crystal; space group; system; functional; remark; result
4H-silicon carbide; -; Be dopant on a Si site (Be_Si), at the h site of Si, total magnetic moment 2 μ_B for q = 0 and 1 μ_B for q = -1; DD-r2SCAN; the spin is unsure; "ΔQ in the one-dimensional configuration coordinate diagram (0/-1) 1.02 amu^½ Å; largest shift in atomic position between the relaxed 0 and -1 charge states 0.23 Å"
m-hafnia; -; H interstitial next to the F interstitial (H_i–F_i), M_tot = 1 μ_B at q = -1, M_tot = 0 μ_B at q = -2, metastable state at q = -2; HISS; "one charge is never the lowest (negative U); the pair isn't bound at some charges; one charge would lose its carrier to a band"; "ΔQ in the one-dimensional configuration coordinate diagram (-1/-2) 2.36 amu^½ Å; largest shift in atomic position between the relaxed -1 and -2 charge states 0.13 Å"
α-quartz silica; P3221; Au dopant on a Si site (Au_Si), net spin moment: 0 μB for charge -1, 1 μB for charge -2; HSE06 hybrid DFT; -; "ΔQ in the one-dimensional configuration coordinate diagram (-1/-2) 16.86 amu^½ Å; largest shift in atomic position between the relaxed -1 and -2 charge states 1.47 Å"
beta-silicon nitride; -; Y dopant on a Si site (Y_Si), M_tot = 1 μ_B at q = -2, M_tot = 0 μ_B at q = -3, metastable state at q = -2; r2SCAN meta-GGA; one charge is never the lowest (negative U); "ΔQ in the one-dimensional configuration coordinate diagram (-2/-3) 3.87 amu^½ Å; largest shift in atomic position between the relaxed -2 and -3 charge states 0.54 Å"
interstitial H near the interface of Al2O3 on 4H-SiC(0001); -; 3.7 Å into the amorphous Al2O3 from interface 1, the Si face, (0001), of 4H-SiC against Al2O3, bonded to 1 O at charge +1, bonded to 2 Al at charge -1; HSE06 hybrid DFT; "one site in one model; one charge is only metastable; its depth differs with its charge; this method missed its lab check; includes rebonding"; ΔQ = (Σ mi ΔR_i²)^½ between charge states +1 and 0 4.6 amu^½ Å
hydrogen interstitial near the heterointerface of an amorphous HfO2 film on amorphous In3GaZn2O8; -; on the a-In3GaZn2O8 side, 6.3 Å from interface 1, bonds: 1 O at charge +1, 2 In at charge -1; HSE06 hybrid DFT; "one site in one model; one charge is only metastable; the glass itself may hold the carrier; its depth differs with its charge; this method missed its lab check; includes rebonding"; ΔQ = (Σ mi ΔR_i²)^½ between charge states +1 and -1 17.8 amu^½ Å
V_O defect in the interface region of Al2O3 on GaN(0001); -; a-Al2O3/GaN(000-1) N-face, interface 2, 1.7 Å into the a-Al2O3, site bonded to 3 Al; HSE06 hybrid DFT; "one site in one model; the defect moves or rebonds away from this site; a lower structure may be missing; this method missed its lab check; includes rebonding"; ΔQ = (Σ mi ΔR_i²)^½ between charge states +2 and 0 8.4 amu^½ Å
Ge (germanium); -; Cr on a lattice site (Cr_Ge), net spin moment: 3 μB for charge -1, 4 μB for charge -2; HISS; this level is far from its measurements; "ΔQ in the one-dimensional configuration coordinate diagram (-1/-2) 2.91 amu^½ Å; largest shift in atomic position between the relaxed -1 and -2 charge states 0.15 Å"
C (carbon); Fd-3m; Os on a lattice site (Os_C), net spin moment: 0 μB for charge 0, 1 μB for charge -1; r2SCAN meta-GGA; one charge would lose its carrier to a band; "ΔQ in the one-dimensional configuration coordinate diagram (0/-1) 1.69 amu^½ Å; largest shift in atomic position between the relaxed 0 and -1 charge states 0.12 Å"
zinc-blende InP; F-43m; Ir on In's site, net spin 0 μB at charge +2 and 1 μB at charge +1; DD-r2SCAN; -; "ΔQ in the one-dimensional configuration coordinate diagram (+2/+1) 2.34 amu^½ Å; largest shift in atomic position between the relaxed +2 and +1 charge states 0.11 Å"
GaN (gallium nitride); -; Hg dopant on a Ga site (Hg_Ga), net spin moment: 2 μB for charge +1, 1 μB for charge 0; DD-r2SCAN; -; "ΔQ in the one-dimensional configuration coordinate diagram (+1/0) 2.69 amu^½ Å; largest shift in atomic position between the relaxed +1 and 0 charge states 0.17 Å"
zinc-blende Si0.5Ge0.5; -; missing Si atom (V_Si), chemically ordered alloy, total spin moment of 1 μ_B in the +1 charge state and 0 μ_B in the 0 charge state; r2SCAN meta-GGA; the spin is unsure; "ΔQ in the one-dimensional configuration coordinate diagram (+1/0) 4.44 amu^½ Å; largest shift in atomic position between the relaxed +1 and 0 charge states 0.21 Å"